Simulation summary

Task: estimate the DD-PBE0 on HSE06 geometries result for the ($\mathrm{V_{O}}$–$\mathrm{Ti_{Hf}}$) defect complex in hafnium(IV) oxide (HfO$_2$) (#29) (charge +1, spin 1/2, on the O site with 4 Hf at a mean 2.18 Å, about C1 symmetry, nucleus: O with 2 Hf at 2.03 to 2.09 Å and 1 Ti at 2.04 Å, 2.04 Å from the atom with the most spin) (remark: the electron may be partly the host's own).
Answer: ¹⁷O hyperfine coupling (A$_{xx}$ + A$_{yy}$ + A$_{zz}$)/3 2.05 MHz, A$_{dip}$(¹⁷O) (A∥ = A$_{iso}$ + 2A_dip) -2.28 MHz, ¹⁷O nuclear quadrupole coupling e²Qq/h 1.46 MHz and Voronoi spin population of the atom 0.015 electrons